self-standing CeO2(111) film of 6 cationic layers derived from the bulk Fm-3m fluorite structure, 1×2 cell, bare, 2 Y on Ce sites and 1 O vacancy per 102 Å² cell, dopants in the outermost cation layer | one-shot HSE06 on r²SCAN+rVV10 orbitals and geometries (remark: not checked against measurements) | solution energy (taking up bixbyite Y2O3 and giving off fluorite CeO2): 0.273 eV per Y
amorphous In-Ga mixed oxide with a molar In-to-Ga ratio of 1:2, O atom (bonded to 1 In and 2 Ga; 1.82 Å from the defect) at interstitial H (charge -1; as a hydroxyl; nearest metals Ga at 2.4 Å, Ga at 2.6 Å, In at 2.6 Å, Ga at 2.7 Å and In at 3.0 Å) | HSE06 on r²SCAN geometries (remark: such values missed their lab check; a learned potential made the glass; metals trap two of the electrons, and in HSE06 such forms are almost never as stable as charge +1) | ¹⁷O quadrupolar coupling constant C_Q: 3.34 MHz
Si2CN4 in Aea2, C-site Be | DD-RSH-CAM (remark: this charge state isn't settled) | minimum Be–N interatomic distance in charge state +4: 1.74 Å | displacement of Be from the lattice site in charge state +4: 3.54 Å | minimum Be–N interatomic distance in charge state +3: 1.68 Å | displacement of Be from the lattice site in charge state +3: 3.11 Å | minimum Be–N interatomic distance in charge state 0: 1.46 Å | displacement of Be from the lattice site in charge state 0: 0.27 Å
amorphous Ga-Zn mixed oxide with a molar Ga-to-Zn ratio of 1:1, O atom (bonded to 2 Ga and 1 Zn; to 2 Ga without the defect; 3.22 Å from the defect) at an O vacancy holding two H (charge +2; as one H on metal and a hydroxyl; the missing O was bonded to 2 Ga and 1 Zn; nearest metals Ga at 1.5 Å, Zn at 2.4 Å, Ga at 2.5 Å, Zn at 3.1 Å and Zn at 3.3 Å) | HSE06 on r²SCAN geometries (remark: such values missed their lab check; a learned potential made the glass) | ¹⁷O quadrupolar coupling constant C_Q: 6.03 MHz
one additional F atom incorporated in an amorphous Ti42C17N41 matrix, in one cell, at the most stable site, with nearby atoms Ti 1.96, Ti 2.03, N 2.52 Å away | r2SCAN (remark: a learned potential made the glass) | wavenumber of the lowest of three localised fluorine modes in a rigid host: 76 cm-1 | median of the three fluorine vibration frequencies in the frozen-host approximation: 360 cm-1 | vibration frequency of the stiffest of the three fluorine modes in a static host: 440 cm-1
polar orthorhombic (Pca21) HfO2 with Ba on 6.25% of the cation sites and Ta on 12.5% of the cation sites, zero stress, single Hf26Ta4Ba2O64 SQS, homogeneous polarization switching via the tetragonal phase | r²SCAN+rVV10 (remark: the tetragonal structure is no minimum here, so the path may pass by others) | volume per cation site (TS): 34.16 Å³ | calculated electronic band gap (at the transition state): 3.76 eV
wurtzite InN, Li at an interstitial site | r2SCAN | QTAIM charge of the Li atom with the defect in the +1 charge state: 0.86 e
α-cristobalite SiO2(101) with 4.9 Q3 silanols (single Si-OH) per nm², reaction O-V(NMe2)3* → O-V(NMe2)(NMeCH2)* + HNMe2 (hydrogen transfer between ligands; following O-H* + V(NMe2)4 → O-V(NMe2)3* + HNMe2; the grafted V is bonded to one O of the surface), slab model with a 1.63 nm² lateral cell | RPBE//r²SCAN+rVV10 (remark: not checked against measurements; the reference surface isn't in its lowest form) | E_des (product): 0.09 eV
bare (100)-oriented germanium surface with asymmetric dimers in a primitive (2×2) pattern, C atom (bonded to 2 C and F; one of 2 alike) of intact adsorbed hexafluorobutadiene, adsorption density 0.78 nm⁻² | r²SCAN ΔSCF on r²SCAN+rVV10 geometries (remark: not checked against measurements; less sure, as electrons probably drifted into a level that the hole pulls down) | core-level shift of C 1s relative to C bonded to 2 C and F in gaseous C4F6: -2.57 eV | final-state (screening) part of the C 1s shift (relative to C bonded to 2 C and F in gaseous C4F6): -2.35 eV
amorphous Ga-Zn mixed oxide with a molar Ga-to-Zn ratio of 5:1, Ga atom (bonded to 4 O; to 5 O without the defect; 3.30 Å from the defect) at an O vacancy holding one H (charge -1; as H on metal; the missing O was bonded to 2 Ga and 2 Zn; nearest metals Zn at 1.6 Å, Ga at 1.8 Å, Ga at 2.1 Å, Zn at 2.2 Å and Ga at 3.2 Å) | LAK on r²SCAN geometries (remark: such values missed their lab check; a learned potential made the glass; metals trap two of the electrons) | quadrupole interaction constant C_Q of the ⁷¹Ga nucleus: -21.4 MHz
gaseous TeH(SMe), name: hydrido(methanethiolato)tellurium | binary-encounter-Bethe (BEB) theory on G0W0 levels//ωB97X-D3(BJ) (remark: not checked against measurements) | peak position of the electron-impact ionization cross section: 58 eV
GaN:Hg (P6₃mc) with [Hg] = 6.1×10²⁰ cm⁻³ (1.39% of Ga sites), periodically doped with neutral impurities, r2SCAN cell parameters from before doping, excluding SOC | TASK on r²SCAN geometries (remark: not checked against measurements; its carriers are neither clearly free nor bound; the valence band edge is ill-defined) | ΔE on doping, lowest split VBM level (minority spin): -0.102 eV | lowest E_v sublevel spectral weight (minority spin): 53 % | doping-induced shift of the second-lowest level of the split valence band edge (minority spin): 0.244 eV | spectral weight of the next-to-lowest minority-spin level formed by the splitting of the top of the valence band: 42 %